First-principles data

At the HSE06 level, monoclinic W2O5 (P2/m, monoclinic) shows a calculated energy band gap of 0.00 eV.